First-principles data

Within PBEsol+DMFT, a neutral Ti-on-Cr antisite in Ti4CrCN4 (space group R-3m) (40-atom cell) is found to have a largest lasting magnetic moment of any d shell in the paramagnetic regime of 1.734 μ_B and a max. instantaneous d moment of 2.348 μ_B.
The (110) surface of Mn2CoZn (space group P4mm) (6.0 Å film) was studied in PBEsol+DMFT, where its largest lasting magnetic moment of any d shell in the paramagnetic regime equals 3.487 μ_B and its max. instantaneous d moment equals 3.630 μ_B.
Cs2Ni3S4 (space group Fmmm) was studied in PBEsol+DMFT, where its largest lasting magnetic moment of any d shell in the paramagnetic regime equals 0.020 μ_B and its max. instantaneous d moment equals 0.920 μ_B.
LiMnPO4 (space group Cmcm) was studied in PBEsol+DMFT (remark: not the ground state), where its largest lasting magnetic moment of any d shell in the paramagnetic regime equals 4.864 μ_B and its max. instantaneous d moment equals 4.877 μ_B.